DFT results

rev-vdW-DF2 run on surface reaction AlH3Cl* + RuCl3* ⟶ RuHCl3* + AlH2Cl* on the Al/Ru-terminated RuAl(110) slab (remark: this method puts whole depositions too far uphill) finished: reaction energy (each species adsorbed separately) = -1.23 eV
r2SCAN+rVV10 run on adsorbate-free InP(110), etch step (*Br)(*P)InBr2 → the surface without it + InBr3(g) (InBr3 leaving; once the site has reacted with 3 Br2), surface unit cell of 1.47 nm² (remark: not checked against measurements) finished: reaction energy (to the separated products) = 1.55 eV, desorption energy of the gaseous product = 2.00 eV
rev-vdW-DF2//r2SCAN+rVV10 run on Ge(001)-(2×1):H at an in-plane strain of −1.5%, reaction H* + H* → H2(g) (recombinative desorption) at neighbouring atoms of two dimers in one row (Ge-H and Ge-H), surface cell area 2.48 nm² (remark: not checked against measurements) finished: reaction energy (to the separated products) = 1.17 eV, reaction energy (to the adsorbed products, before desorption) = 1.31 eV, desorption energy of the gaseous product = -0.14 eV
rev-vdW-DF2 on r2SCAN+rVV10 geometries run on a-La2Si2O7, reaction Si-O + CH3OH → Si-OCH3 + H-O of one molecule with one Si-O bond, average of 3 typical bonds (remark: the same calculation in r2SCAN+rVV10 missed its lab check on reaction energies; a learned potential made the glass; the search is unsure in glasses with a metal) finished: reaction energy (from the free gas and the empty glass, negative if favourable) = 1.44 eV
RPBE//rev-vdW-DF2 run on CH3CH(CH2)OH* → CH3C(CH2)OH* + H* on W(110) (remark: not checked against measurements) finished: reaction energy (each species adsorbed separately) = -0.49 eV
r2SCAN+rVV10 run on fluorinated bixbyite In2O3(111), with 3.4 F per nm², ligand transfer F* + Zn(CH3)2 → CH3* + ZnF(CH3), which hands CH3 to a top In atom (originally bonded to 3 O and 3 F), 1.78 nm² cell (remark: not checked against measurements) finished: reaction energy (from the separated reactants to the separated products) = 0.91 eV, reaction energy (from the separated reactants to the adsorbed products, before desorption) = -0.68 eV, desorption energy of the gaseous product = 1.58 eV
r2SCAN+rVV10//rev-vdW-DF2 run on the reaction HCHO* → CH2* + O* on Ru(0001) precovered with 5.9 CH3 per nm², 1.02 nm² cell (remark: not checked against measurements) finished: reaction energy (each species adsorbed separately) = -1.02 eV
optB88-vdW//rev-vdW-DF2 run on surface reaction SiHCl3(ad) → SiHCl2(ad) + Cl(ad) on the Si termination of tetragonal WSi2(112) in the presence of preadsorbed Si (14.5 atoms per nm²), 1.24 nm² surface supercell (remark: not checked against measurements; an adsorbed state may be short-lived; the surface itself rearranges; the search may have missed a lower arrangement of the layer) finished: reaction energy (each species adsorbed separately) = -1.55 eV
RPBE//r2SCAN+rVV10 run on clean (100) surface of nickel, etch step Cl2(g) → 2 Cl (each on 4 Ni) (Cl2 breaking its Cl-Cl bond), surface unit cell of 0.96 nm² (remark: not checked against measurements) finished: reaction energy (from the separated reactants to the product) = -3.96 eV
optB88-vdW//rev-vdW-DF2 run on dissociation of adsorbed cyclo[CH(SiH2)CHCHCHCH] into adsorbed cyclo[CH(SiH)CHCHCHCH] and adsorbed H on the Mo/Si-terminated tetragonal MoSi2(110) slab (remark: not checked against measurements) finished: reaction energy (each species adsorbed separately) = 0.12 eV
RPBE//rev-vdW-DF2 run on Al(CH3CH(CH2)CH3)2(a) + ZrBr4(a) → Al(CH3CH(CH2)CH3)2Br(a) + ZrBr3(a) on Al-terminated D023-ZrAl3 (110) (remark: this method puts whole depositions too far uphill) finished: reaction energy (each species adsorbed separately) = 0.46 eV
r2SCAN+rVV10 run on a-WO3, reaction W-O + H2S → W-SH + H-O of one molecule with one W-O bond, average of 3 typical bonds (remark: this method missed its lab check on reaction energies; a learned potential made the glass; its cells are open ones, with large voids; the search is unsure in glasses with a metal; at some sites the attacked bond doesn't fully break) finished: reaction energy (from the free gas and the empty glass, negative if favourable) = -0.09 eV
RPBE//rev-vdW-DF2 run on the reaction Ti(N(CH3)2)2Cl2* → Ti(N(CH3)2)2Cl* + Cl* on Al-terminated Al3Ti(110) precovered with 8.6 C per nm², 1.4 nm² cell (remark: this method puts whole depositions too far uphill; the surface itself rearranges; the layer rearranges into a lower form than its reference; it may split as it lands; the layer rearranges into a higher form than its reference, and a lower one may exist; an adsorbed state may be short-lived; the layer has a lower arrangement that the search missed; may include a further rebuilding of the surface) finished: reaction energy (each species adsorbed separately) = -0.91 eV
optB88-vdW//rev-vdW-DF2 run on SiF3CH3* → SiF2CH3* + F* on the Ni/Si-terminated NiSi(010) surface (lattice parameters b < a < c) (remark: not checked against measurements) finished: reaction energy (each species adsorbed separately) = -0.55 eV
r2SCAN+rVV10 run on amorphous Si3N4 with 4.3 NH2 and 4.3 NH per nm², etch step (*N)SiF3 + H2O(g) → *NH + SiF3(OH)(g) (H2O breaking the last Si-N back bond; once the site has reacted with 2 HF), at the Si that starts bonded to F at 1.57, F at 1.58, F at 1.59 and N at 1.68 Å, whose 1.68 Å bond breaks, 1.16 nm² cell (remark: not checked against measurements; its edge-sharing tetrahedra may be unusually reactive; one patch of a glass that a learned potential made; one site of one small amorphous model; the reference surface relaxed to a lower form; the surface is metastable, as it has a lower form) finished: reaction energy (from the separated reactants to the separated products) = -0.43 eV
RPBE//rev-vdW-DF2 run on reaction Hf(NH2)Cp2* + H* → Hf(NH2)(Cp)* + CpH* on Hf/N-terminated HfN(100) (remark: this method puts whole depositions too far uphill) finished: reaction energy (each species adsorbed separately) = -0.09 eV
r2SCAN on r2SCAN+rVV10 geometries run on amorphous SiOCN with 11% H (modelled as Si40O40N18C10H14), reaction Si-C + CH3OH → Si-OCH3 + H-C of one molecule with one Si-C bond, mean over 3 typical bonds (remark: the same calculation in r2SCAN+rVV10 missed its lab check on reaction energies; the glass is a bond-switching model) finished: reaction energy (from the free gas and the empty glass, negative if favourable) = 1.16 eV
r2SCAN on r2SCAN+rVV10 geometries run on amorphous SiOₓ with x = 1.75 (modelled as Si40O70), reaction Si-Si + HCl → Si-Cl + H-Si of one molecule with one Si-Si bond, mean over 3 typical bonds (remark: the same calculation in r2SCAN+rVV10 missed its lab check on reaction energies; the glass is a bond-switching model; many such bonds gave no path) finished: reaction energy (from the free gas and the empty glass, negative if favourable) = 0.47 eV
RPBE//rev-vdW-DF2 run on elementary step NH2NH* + * → NH2* + NH* on Rh(100) (remark: not checked against measurements) finished: reaction energy (each species adsorbed separately) = -1.56 eV
optB88-vdW//rev-vdW-DF2 run on *CH3CH2OH → *CH3CH2O + *H on (CH3)3CN*-precovered Mo(110), 2.9 (CH3)3CN* nm⁻², 1.75 nm² surface supercell (remark: not checked against measurements) finished: reaction energy (each species adsorbed separately) = -1.52 eV
HSE06-D3(BJ)//r2SCAN+rVV10 run on 2×1-reconstructed Si(100) with each dimer atom terminated by one H, reaction Si-H* + FeCp2 → Si-Fe(C5H5)* + CpH (ligand exchange on a hydrogen-ended surface), surface cell area 1.18 nm² (remark: not checked against measurements; its electronic state is in doubt) finished: reaction energy (from the separated reactants to the separated products) = 1.37 eV, desorption energy of the gaseous product = -0.01 eV
rev-vdW-DF2 on r2SCAN+rVV10 geometries run on amorphous SrTiO3, reaction Ti-O + HF → Ti-F + H-O of one molecule with one Ti-O bond, at one 1.78 Å bond picked as typical, with the attacked Ti bonded to 4 O, and the leaving O to 1 Ti and 3 Sr at angles of 99°, 108° and 133° to the bond (remark: the same calculation in r2SCAN+rVV10 missed its lab check on reaction energies; a learned potential made the glass; other bonds change too; the search is unsure in glasses with a metal; the molecule splits at another bond first; the attacked bond doesn't fully break) finished: reaction energy (from the free gas and the empty glass, negative if favourable) = -1.17 eV
r2SCAN+rVV10//rev-vdW-DF2 run on CHCHC* → CHC* + CH* over CsCl-type RuSi(110) terminated by Ru and Si, Si precoverage 14.4 nm⁻², 0.97 nm² surface supercell (remark: not checked against measurements; the surface itself rearranges; an adsorbed state may be short-lived; the products may have a lower form, or attract) finished: reaction energy (each species adsorbed separately) = 0.12 eV
r2SCAN+rVV10 run on OH-terminated SiO2(101) (α-cristobalite, single silanols, 4.9 OH nm⁻²), etch step (*O)3SiF + HCl(g) + NH3(g) → (*O)2SiClF + *OH + NH3(g) (HCl breaking the Si-O back bond, with NH3 as the proton's relay), 1.63 nm² supercell (remark: not checked against measurements) finished: reaction energy (from the separated reactants to the separated products) = 0.67 eV, reaction energy (from the separated reactants to the separated products, at the best site found) = 0.08 eV
r2SCAN+rVV10//rev-vdW-DF2 run on transfer of the acac ligand from Pt(acac)* to O*, forming Pt* and CH3C(O)2CHC(CH3)O* on platinum (111), acac: acetylacetonate (remark: this method puts whole depositions too far uphill) finished: reaction energy (each species adsorbed separately) = 0.70 eV
rev-vdW-DF2 run on *Al(CH3)3Cl + *Cu → *Al(CH3)2Cl + *Cu(CH3) on CuAl(001) (η2, Al/Cu-terminated, cell axes b < c < a) (remark: this method puts whole depositions too far uphill) finished: reaction energy (each species adsorbed separately) = -0.80 eV
r2SCAN on r2SCAN+rVV10 geometries run on hydrogenated amorphous silicon carbonitride (a-SiCN:H, 21 at.% H, Si46N32C26H28 cell), reaction Si-N + H2 → Si-H + H-N of one molecule with one Si-N bond, at a typical 1.79 Å bond making Si–N–Si angles of 115° and 124°, target Si bonded to 4 N, leaving N to 3 Si (remark: the same calculation in r2SCAN+rVV10 missed its lab check on reaction energies; the glass is a bond-switching model; this glass's gap and easiest reactions may be those of defects) finished: reaction energy (from the free gas and the empty glass, negative if favourable) = 1.52 eV
rev-vdW-DF2 run on Mo(NH3)P(PF3)4* dissociation to Mo(NH3)(PF3)4* and P* on the Mo/N termination of β-Mo2N(001) (remark: this method puts whole depositions too far uphill) finished: reaction energy (each species adsorbed separately) = -0.12 eV
HSE06-D3(BJ)//r2SCAN+rVV10 with a ωB97M-V cluster correction run on otherwise H-covered Si(001)-2×1, with its top layer of Ge, reaction GeH2C4H9* → GeH3* + CH2C(CH3)2(g) (β-hydride elimination; the group's β H atom goes to the Ge atom that bore the alkyl) at the two atoms of one dimer (Ge-GeH2C4H9 and Ge-H), 2.36 nm² cell (remark: not checked against measurements) finished: reaction energy (to the separated products) = 1.22 eV, reaction energy (to the adsorbed products, before desorption) = 1.00 eV, desorption energy of the gaseous product = 0.22 eV
rev-vdW-DF2 on r2SCAN+rVV10 geometries run on amorphous GeSe, reaction Ge-Ge + CH3OH → Ge-OCH3 + H-Ge of one molecule with one Ge-Ge bond, at one 2.55 Å bond picked for a low transition state, with the attacked Ge bonded to 1 Se and 3 Ge, and the leaving Ge to 3 Se and 1 Ge at angles of 110°, 110° and 127° to the bond (remark: the same calculation in r2SCAN+rVV10 missed its lab check on reaction energies; a learned potential made the glass; other bonds change too) finished: reaction energy (from the free gas and the empty glass, negative if favourable) = 0.89 eV
rev-vdW-DF2//r2SCAN+rVV10 run on (110) CuCl, ligand transfer Cl* + Hacnac → acnac* + HCl (acnac = 4-iminopent-2-en-2-olate), which hands acnac to a top Cu atom (originally bonded to 3 Cl), surface unit cell of 1.60 nm² (remark: not checked against measurements; the whole slab distorted, so it may not be the real surface) finished: reaction energy (from the separated reactants to the separated products, in the surface's lowest form found) = 0.43 eV
rev-vdW-DF2 run on decomposition of surface-bound SiCl3F to surface-bound SiCl3 and F on Si-terminated ZrSi2(021) (c < a < b) (remark: not checked against measurements) finished: reaction energy (each species adsorbed separately) = -1.03 eV